DFT results

When Ba2LaSbO6 (R-3, #148) is calculated with PBE, the second-order elastic constant C13 is 81.87 GPa and the second-order elastic constant C33 is 163.7 GPa.